Compound; Space group; Theory; Result
LuRhZn4; F-43m, No. 216; r²SCAN; "number of 5d electrons per lutetium atom in filled states 2.9; occupied Lu 5d band centre relative to the VBM -3.15 eV; number of 4f electrons per lutetium atom in filled states 14; occupied Lu 4f band centre relative to the VBM -5.08 eV; number of 4d electrons per rhodium atom in filled states 8.6; occupied Rh 4d band centre relative to the VBM -2.52 eV"
LaMgCuGa2; I-4m2, No. 119; r²SCAN; "Drude plasma energy ħΩ_p 5.08 eV; Fermi velocity v_F (rms) 6.98 ×10⁵ m/s; product of resistivity and mean free path 14.3 ×10⁻¹⁶ Ω m²; lowest plasma frequency ω_p 4.71 eV; largest intraband plasma frequency 5.74 eV; ρ_0λ along the best axis 11.6 ×10⁻¹⁶ Ω m²"